DFT results

Q: What does DD-PBE0 give for the N_O defect in amorphous InGaZnO₄ with a low mass density of 5.53 g cm⁻³ (O site coordinated by one Zn (1.82 Å), one Ga (1.90 Å) and two In (2.21, 2.49 Å) in the pristine host) (remark: a learned potential made the glass; not checked against measurements, and a related check on crystals missed; a single hole may be bound too weakly; one site in one model)?
A: The correlation energy U is 0.75 eV.